Calculated properties

r2SCAN meta-GGA predicts that the N interstitial (N_i) in 3C-SiC (3C polytype, charge -1, C1 symmetry, atom: the defect's N, with 1 C and 2 Si as neighbours) has a largest eigenvalue of the on-site force-constant matrix (all other atoms held fixed) of 70.2 eV/Å², a self-force constant along the middle principal axis with the rest of the lattice frozen of 19.1 eV/Å² and a lowest eigenvalue of the single-atom Hessian (all other atoms frozen) of 3.36 eV/Å².